r2SCAN+rVV10 predicts that adsorbed C₂H₂ on clean CoSi₂(111) with a Si–Co–Si triple layer as the outermost layer (coverage 0.91 per nm², intact) has a ΔΦ of -0.36 eV.
r2SCAN+rVV10 gives C2H2 adsorbed on bare Mo(110) (coverage 0.89 per nm², intact) a ΔΦ of -0.28 eV.
rev-vdW-DF2 gives Al(N(CH₃)₂)3F/Al₃Ta(110) (Al-terminated) a ΔΦ (after minus before adsorption) at one adsorbate per 1.86 nm² of -0.34 eV and a highest harmonic vibrational frequency of the adsorbate of 3065 cm^-1.
r2SCAN+rVV10 gives iPrOH adsorbed on bare Ti(0001) (coverage 0.84 per nm², intact) (remark: the slab's magnetism is unchecked; the slab's magnetism is probably much exaggerated; at best metastable, as a reacted form is lower in r2SCAN+rVV10) a ΔΦ of -0.95 eV and an adsorbate spin magnetic moment from Hirshfeld partitioning (absolute value) of 0.35 μ_B.
rev-vdW-DF2 predicts that Cu(acac)2 adsorbed on Al-terminated θ-CuAl2(001) precovered with 5.5 CH3 per nm² (1.83 nm² cell, acac: acetylacetonate) (remark: a bond is so stretched that an adsorbate may be little more than its pieces; the layer rearranges into a higher form than its reference, and a lower one may exist) has a Δφ on adsorption of -0.81 eV and a highest harmonic vibrational frequency of the adsorbate of 3095 cm^-1.
r2SCAN+rVV10 predicts that Si2H6 adsorbed on bare Ir(111) (coverage 0.98 per nm², reacted: split into Si2H2 (on Ir) and 4 × H (on Ir), 4 Si-H bonds opened) has a ΔΦ of -0.97 eV.
rev-vdW-DF2 predicts that ring-C6 adsorbed on Al-terminated Al3Ti(110) (ring-C6: a ring of bare carbon atoms) (remark: the surface itself rearranges) has a ΔΦ (after minus before adsorption) at one adsorbate per 1.4 nm² of -0.14 eV and a highest harmonic vibrational frequency of the adsorbate of 1258 cm^-1.
rev-vdW-DF2 predicts that CH₃N adsorbed on Ti₅Si₃(0001) exposing both Si and Ti atoms (remark: the program warned about an electronic state) has a ΔΦ (after minus before adsorption) at one adsorbate per 1.44 nm² of -0.32 eV and a highest harmonic vibrational frequency of the adsorbate of 2980 cm^-1.
rev-vdW-DF2 gives Al(Me-amd)(CH3) adsorbed on Al-terminated RuAl(100) (Me-amd: N,N'-dimethylacetamidinate) a ΔΦ (after minus before adsorption) at one adsorbate per 1.07 nm² of 0.14 eV and a highest harmonic vibrational frequency of the adsorbate of 2998 cm^-1.
r2SCAN+rVV10 gives adsorbed RuO₄ on the clean (001) surface of C54-TiSi₂ (coverage 0.64 per nm², intact) (remark: partly dissociated, with a bond stretched by over 18%; the thin slab distorts; the surface is metastable, as it has a lower form; at best metastable, as a reacted form is lower in r2SCAN+rVV10; a bond of the surface opens) a ΔΦ of 0.67 eV.
r2SCAN+rVV10 predicts that enol acetylacetone adsorbed on clean Al(111) (coverage 0.91 per nm², intact) has a ΔΦ of -0.45 eV.
rev-vdW-DF2 predicts that Al* on Rh(111) with 11.9 pre-adsorbed AlF* per nm² (1.01 nm² cell) (remark: the layer rearranges into a higher form than its reference, and a lower one may exist; the search may have missed a lower arrangement of the layer) has a Δφ on adsorption of 0.14 eV and a highest harmonic vibrational frequency of the adsorbate of 386 cm^-1.
rev-vdW-DF2 gives ScCl₃ adsorbed on the H-precovered (10.3 nm⁻²), Al/Sc-terminated Al₃Sc(111) surface (1.16 nm² cell) a Δφ on adsorption of 0.76 eV and a highest harmonic vibrational frequency of the adsorbate of 321 cm^-1.
r2SCAN+rVV10 predicts that C₂H₂(ads) on clean Co(0001) (coverage 1.19 per nm², intact) has a ΔΦ of -0.53 eV and an adsorbate spin magnetic moment from Hirshfeld partitioning (absolute value) of 0.08 μ_B.
r2SCAN+rVV10 predicts that Si₂H₆ adsorbed at the bare (100) face of cubic TaN, distorted (coverage 0.65 per nm², intact) (remark: distant slab atoms move, so it may depend on the cell's size; the thin slab distorts; the surface is metastable, as it has a lower form; at best metastable, as a reacted form is lower in r2SCAN+rVV10) has a ΔΦ of 0.11 eV.